Calculated properties

With RPBE//r²SCAN+rVV10, we obtain for p-toluidine adsorbed on clean (111) facet of Cu (0.88 nm² supercell) (remark: not checked against measurements) a molecular ΔE_ads (negative for binding) of 0.55 eV.
Calculations on (cyclopentadienyl)trimethoxohafnium adsorbed on a full inhibitor layer of butanethiol (bound by BuSH → C4H9* + S* + ½ H2; 2.7 per nm²) on bare W(110) (1.48 nm² cell) with rev-vdW-DF2//r²SCAN+rVV10 (remark: not checked against measurements) yield a molecular ΔE_ads (negative for binding) of -0.76 eV.
Calculations on Mo(CO)6 adsorbed on a full inhibitor layer of 2,2,6,6-tetramethyl-3,5-heptanedione (enol) (bound by Hthd + OH* → C11H19O2* + H2O; 1.4 per nm²), less one molecule per cell, on a-SiO₂ slab with 4.1 surface OH per nm² (1.45 nm² supercell) with rev-vdW-DF2//r²SCAN+rVV10 (remark: not checked against measurements; one patch of a glass that a learned potential made; the slab has a lower form) yield a molecular ΔE_ads (negative for binding) of -0.70 eV.
Calculations on H2 adsorbed on a full inhibitor layer of hexafluoroacetylacetone (enol) (bound by Hhfac → C5HO2F6* + ½ H2; 2.6 per nm²) on clean (110) facet of Mo (1.54 nm² supercell) with RPBE//r²SCAN+rVV10 (remark: r2SCAN+rVV10 missed its lab check on layers' densities and losses) yield a molecular ΔE_ads (negative for binding) of 0.01 eV.
With optB88-vdW//r²SCAN+rVV10, we obtain for (1-ethyl-1,4-cyclohexadiene)(ethylbenzene)ruthenium adsorbed on a full inhibitor layer of ethanol (bound by EtOH → C2H5O* + ½ H2; 6.7 per nm²) on clean TiN(100) (1.78 nm² supercell) (remark: not checked against measurements; its electronic state is in doubt) a molecular ΔE_ads (negative for binding) of -0.81 eV.
With rev-vdW-DF2//r²SCAN+rVV10, we obtain for (cyclopentadienyl)trimethoxohafnium adsorbed on a full inhibitor layer of (dimethylamino)trimethylsilane (bound by SiMe3(NMe2) → SiC5H14N* + ½ H2; 1.9 per nm²) on clean (0001) facet of Ru (1.57 nm² supercell) (remark: not checked against measurements) a molecular ΔE_ads (negative for binding) of -0.21 eV.
Calculations on H2O adsorbed on a full inhibitor layer of pivalic acid (bound by tBuCOOH + OH* → C5H9O2* + H2O; 3.3 per nm²) on a-HfO₂ slab with 6.7 surface OH per nm² (1.19 nm² supercell) with HSE06-D3(BJ)//r²SCAN+rVV10 (remark: r2SCAN+rVV10 missed its lab check on layers' densities and losses; one patch of a glass that a learned potential made) yield a molecular ΔE_ads (negative for binding) of -0.70 eV.
With HSE06-D3(BJ)//r²SCAN+rVV10, we obtain for MoO2Cl2 adsorbed on a full inhibitor layer of trichloro(propyl)silane (bound by Si(nPr)Cl3 + H* → SiC3H7Cl2* + HCl; 2.7 per nm²) on a-Al₂O₃ slab with 7.2 surface OH per nm² (1.11 nm² supercell) (remark: not checked against measurements; one patch of a glass that a learned potential made; the slab has a lower form) a molecular ΔE_ads (negative for binding) of -0.89 eV.